Task: estimate the HSE06 (relaxed in HSE06) result for F occupying the oxygen site in underdense a-InGaZnO4 (ρ = 5.53 g cm⁻³) (Fermi level at the conduction band minimum, against ½F2 and ½O2) (remark: a learned potential made the glass; not checked against measurements; some of its traps are shallow in r2SCAN, and may ionise in a larger cell).
Answer: standard deviation over sites of the formation energy (charge -1) 0.50 eV